crystal; space group; theory; mass density [g/cm^3]; ΔE vs. competing phases [meV/atom]; cohesive energy Ec [eV/atom]
BeAl2SiN4; I-42m; r2SCAN meta-GGA; 3.25; 50; 5.82